Calculated properties

Q: What does r2SCAN+D3(BJ) give for BFCl2 in Cmcm (at 6 GPa)?
A: The lowest ω_opt(Γ) (< 0 if imaginary) is 76.43 cm^-1.

Q: What does PBEsol+D3(BJ)-ATM give for magnesium telluride in F-43m (+2% uniaxial strain along [001], other dimensions held)?
A: The lowest ω_opt(Γ) (< 0 if imaginary) is 241.7 cm^-1, the mean electronic dielectric constant ε∞ is 5.611, the long-wavelength index of refraction (isotropic average) is 2.369 and the birefringence n∥ − n⊥ relative to the optic axis is 0.007.

Task: estimate the GGA-PBEsol result for Ag2HgGeSe2Te2 in Fmm2 (-1.5% uniaxial strain along [100]).
Answer: lowest ω_opt(Γ) (< 0 if imaginary) 14.20 cm^-1

Task: estimate the HSE06 hybrid DFT result for Zr2Ti2PbSb in I4mm.
Answer: lowest ω_opt(Γ) (< 0 if imaginary) 80.18 cm^-1